compound; case; theory; remark; result
low-density amorphous structure of InGaZnO4 at 4.75 grams per cubic centimetre; "O atom (bonded to 2 In and 1 Ga; to 3 In and 1 Ga without the defect; 2.51 Å from the defect) at an O vacancy holding two H (charge +2; as one H on metal and a hydroxyl; the missing O was bonded to 2 In and 1 Ga; nearest metals Ga at 1.7 Å, In at 2.0 Å, In at 2.3 Å, In at 3.6 Å and Zn at 4.6 Å)"; LAK on r2SCAN geometries; "such values missed their lab check; a learned potential made the glass"; ¹⁷O C_Q 5.09 MHz
amorphous In-Ga oxide (In:Ga = 3:1); O atom (bonded to 4 In at 2.10 to 2.26 Å), defect-free, quenched sample 3; r²SCAN; "such values missed their lab check; a learned potential made the glass"; "¹⁷O C_Q -1.60 MHz; quadrupole asymmetry parameter η 0.12"
glassy In2O3; "O atom (bonded to 3 In; to 4 In without the defect; 2.65 Å from the defect) at an O vacancy holding two H (charge +2; as one H on metal and a hydroxyl; the missing O was bonded to 4 In; nearest metals In at 2.1 Å, In at 2.5 Å, In at 2.8 Å, In at 2.9 Å and In at 3.5 Å)"; HSE06 on r2SCAN geometries; "such values missed their lab check; a learned potential made the glass"; ¹⁷O C_Q 5.15 MHz
non-crystalline In–Ga–Zn oxide with [In]:[Ga]:[Zn] = 1:3:2; "O atom (bonded to 1 In, 2 Ga and 1 Zn; 3.22 Å from the defect) at an O vacancy (charge +2; the missing O was bonded to 2 In and 1 Ga; nearest metals Ga at 2.0 Å, Ga at 2.4 Å, In at 2.4 Å, In at 3.0 Å and Ga at 3.0 Å)"; r²SCAN; "such values missed their lab check; a learned potential made the glass; includes a lasting rearrangement of the glass"; "¹⁷O C_Q -2.12 MHz; quadrupole asymmetry parameter η 0.20"
amorphous In-Ga-Zn oxide (In:Ga:Zn = 3:1:1); O atom (bonded to 1 In, 1 Ga and 1 Zn at 1.87 to 2.10 Å), defect-free, quenched sample 4; r²SCAN; "such values missed their lab check; a learned potential made the glass"; "¹⁷O C_Q 4.22 MHz; quadrupole asymmetry parameter η 0.25"
amorphous In-Ga-Zn oxide (In:Ga:Zn = 4:1:1); "O atom (neighbours In at 2.06 Å (which has 5 O), In at 2.08 Å (6 O), In at 2.12 Å (6 O); 2.97 Å from the defect) at an O vacancy holding one H (charge -1; as H on metal; the missing O was bonded to 3 In and 1 Zn; nearest metals Zn at 1.6 Å, In at 2.1 Å, In at 2.2 Å, In at 3.6 Å and In at 3.7 Å)"; r²SCAN; "such values missed their lab check; a learned potential made the glass; it may ionize in a larger cell; metals trap two of the electrons, and in HSE06 such forms are almost never as stable as charge +1; includes a lasting rearrangement of the glass"; "¹⁷O C_Q 3.84 MHz; quadrupole asymmetry parameter η 0.82"
non-crystalline In–Ga–Zn oxide with [In]:[Ga]:[Zn] = 4:2:3; "O atom (bonded to 2 In, 1 Ga and 1 Zn; 2.33 Å from the defect) at an O vacancy (charge +2; the missing O was bonded to 2 In, 1 Ga and 1 Zn; nearest metals Zn at 2.0 Å, In at 2.2 Å, Ga at 2.3 Å, In at 2.6 Å and Zn at 3.1 Å)"; LAK on r2SCAN geometries; "such values missed their lab check; a learned potential made the glass"; ¹⁷O C_Q -2.87 MHz
non-crystalline In–Ga–Zn oxide with [In]:[Ga]:[Zn] = 2:1:1; O atom (bonded to 2 In, 1 Ga and 1 Zn at 1.82 to 2.26 Å), non-defective cell, melt-quench realization 4; r2SCAN with semicore states; "such values missed their lab check; a learned potential made the glass"; ¹⁷O C_Q 4.51 MHz
amorphous In-Ga oxide (In:Ga = 1:5); O atom (bonded to 3 Ga at 1.84 to 2.07 Å), defect-free, quenched sample 1; r²SCAN; "such values missed their lab check; a learned potential made the glass"; "¹⁷O C_Q -3.85 MHz; quadrupole asymmetry parameter η 0.69"
amorphous In-Ga-Zn oxide (In:Ga:Zn = 1:2:1); "O atom (bonded to 3 In and 1 Ga; to 2 In and 1 Ga without the defect; 2.94 Å from the defect) at an O vacancy holding one H (charge +1; as H on metal; the missing O was bonded to 1 In and 2 Ga; nearest metals Ga at 1.8 Å, In at 1.9 Å, Ga at 2.2 Å, Ga at 3.6 Å and Ga at 3.7 Å)"; HSE06 on r2SCAN geometries; "such values missed their lab check; a learned potential made the glass; includes a lasting rearrangement of the glass"; ¹⁷O C_Q 4.08 MHz
amorphous oxide of Ga and Zn in the atomic ratio 2:1; O atom (bonded to 2 Ga and 1 Zn at 1.84 to 2.01 Å), non-defective cell, melt-quench realization 2; r2SCAN with semicore states; "such values missed their lab check; a learned potential made the glass"; ¹⁷O C_Q 5.41 MHz
amorphous In-Ga oxide (In:Ga = 1:1); "O atom (bonded to 3 In and 1 Ga; 3.95 Å from the defect) at interstitial H (charge -1; as H on metal; nearest metals Ga at 1.7 Å, In at 2.0 Å, Ga at 3.3 Å, In at 3.3 Å and In at 3.4 Å)"; r²SCAN; "such values missed their lab check; a learned potential made the glass; usually not the lowest form at this charge"; "¹⁷O C_Q -3.18 MHz; quadrupole asymmetry parameter η 0.48"
non-crystalline In–Ga–Zn oxide with [In]:[Ga]:[Zn] = 5:1:6; "O atom (bonded to 1 In and 3 Zn; 3.79 Å from the defect) at interstitial H (charge -1; as a hydroxyl; nearest metals Zn at 2.4 Å, Zn at 2.5 Å, In at 2.6 Å, In at 2.6 Å and In at 3.1 Å)"; HSE06 on r2SCAN geometries; "such values missed their lab check; a learned potential made the glass; it may ionize in a larger cell; metals trap two of the electrons, and in HSE06 such forms are almost never as stable as charge +1; includes a lasting rearrangement of the glass"; ¹⁷O C_Q -1.86 MHz
amorphous In-Ga-Zn oxide (In:Ga:Zn = 5:1:3); "O atom (bonded to 2 In and 1 Ga; to 2 In, 1 Ga and 1 Zn without the defect; 3.97 Å from the defect) at interstitial H (charge -1; as H on metal; nearest metals In at 1.9 Å, In at 2.1 Å, Ga at 2.2 Å, Zn at 3.0 Å and Zn at 3.1 Å)"; r²SCAN; "such values missed their lab check; a learned potential made the glass; usually not the lowest form at this charge"; "¹⁷O C_Q 4.28 MHz; quadrupole asymmetry parameter η 0.47"
amorphous Ga-Zn oxide (Ga:Zn = 1:1); "O atom (bonded to 2 Ga and 1 Zn; 2.28 Å from the defect) at interstitial H (charge +1; as a hydroxyl; nearest metals Ga at 2.4 Å, Ga at 2.4 Å, Ga at 2.9 Å, Ga at 3.1 Å and Ga at 3.7 Å)"; HSE06 on r2SCAN geometries; "such values missed their lab check; a learned potential made the glass"; ¹⁷O C_Q 4.37 MHz
non-crystalline In–Ga–Zn oxide with [In]:[Ga]:[Zn] = 2:1:3; "O atom (neighbours In at 2.00 Å (which has 6 O), In at 2.10 Å (6 O), In at 2.10 Å (5 O); 3.4 Å from the defect) at an O vacancy (charge 0; the missing O was bonded to 2 In and 2 Zn; nearest metals Zn at 1.6 Å, In at 1.7 Å, In at 2.4 Å, Zn at 2.4 Å and Zn at 3.7 Å)"; LAK on r2SCAN geometries; "such values missed their lab check; a learned potential made the glass"; "¹⁷O C_Q 4.54 MHz; quadrupole asymmetry parameter η 0.39"
amorphous In-Zn oxide (In:Zn = 5:1); O atom (bonded to 3 In and 1 Zn at 2.00 to 2.29 Å), defect-free, quenched sample 1; r²SCAN; "such values missed their lab check; a learned potential made the glass"; "¹⁷O C_Q -2.31 MHz; quadrupole asymmetry parameter η 0.40"
non-crystalline In–Ga–Zn oxide with [In]:[Ga]:[Zn] = 3:1:2; "O atom (bonded to 2 In, 1 Ga and 1 Zn; to 1 In, 1 Ga and 1 Zn without the defect; 2.36 Å from the defect) at interstitial H (charge +1; as a hydroxyl; nearest metals Zn at 2.5 Å, Ga at 2.5 Å, In at 2.6 Å, In at 2.8 Å and In at 2.9 Å)"; LAK on r2SCAN geometries; "such values missed their lab check; a learned potential made the glass"; ¹⁷O C_Q 2.46 MHz
amorphous oxide of In and Ga in the atomic ratio 2:1; O atom (bonded to 4 In at 2.12 to 2.27 Å), non-defective cell, melt-quench realization 2; HSE06 on r2SCAN geometries; "such values missed their lab check; a learned potential made the glass"; ¹⁷O C_Q 2.76 MHz
non-crystalline In–Ga–Zn oxide with [In]:[Ga]:[Zn] = 1:1:4; "O atom (bonded to 4 Zn; 2.95 Å from the defect) at interstitial H (charge +1; as a hydroxyl; nearest metals Ga at 2.5 Å, Zn at 2.5 Å, Zn at 2.6 Å, Zn at 2.7 Å and In at 2.8 Å)"; HSE06 on r2SCAN geometries; "such values missed their lab check; a learned potential made the glass"; ¹⁷O C_Q 2.95 MHz
amorphous Ga2O3; "O atom (bonded to 3 Ga; 3.40 Å from the defect) at interstitial H (charge -1; as H on metal; nearest metals Ga at 1.5 Å, Ga at 2.9 Å, Ga at 2.9 Å, Ga at 3.0 Å and Ga at 3.3 Å)"; r²SCAN; "such values missed their lab check; a learned potential made the glass; usually not the lowest form at this charge"; "¹⁷O C_Q 5.94 MHz; quadrupole asymmetry parameter η 0.58"
non-crystalline In–Ga–Zn oxide with [In]:[Ga]:[Zn] = 2:1:2; "O atom (bonded to 2 Ga and 1 Zn; 3.02 Å from the defect) at an O vacancy holding one H (charge +1; as H on metal; the missing O was bonded to 1 In, 1 Ga and 2 Zn; nearest metals Zn at 2.0 Å, Zn at 2.0 Å, Ga at 2.2 Å, In at 2.9 Å and Zn at 3.1 Å)"; r²SCAN; "such values missed their lab check; a learned potential made the glass; includes a lasting rearrangement of the glass"; "¹⁷O C_Q 5.81 MHz; quadrupole asymmetry parameter η 0.34"
amorphous In-Ga-Zn oxide (In:Ga:Zn = 10:1:1); "O atom (bonded to 3 In and 1 Zn; 3.34 Å from the defect) at an O vacancy (charge 0; the missing O was bonded to 4 In; nearest metals In at 1.9 Å, In at 2.1 Å, In at 2.3 Å, In at 2.3 Å and In at 3.4 Å)"; r²SCAN; "such values missed their lab check; a learned potential made the glass"; "¹⁷O C_Q 2.35 MHz; quadrupole asymmetry parameter η 0.82"
amorphous In-Zn oxide (In:Zn = 1:3); O atom (bonded to 3 In and 1 Zn at 1.93 to 2.33 Å), defect-free, quenched sample 3; r2SCAN with semicore states; "such values missed their lab check; a learned potential made the glass; the sign means little, as η is near 1"; ¹⁷O C_Q 3.41 MHz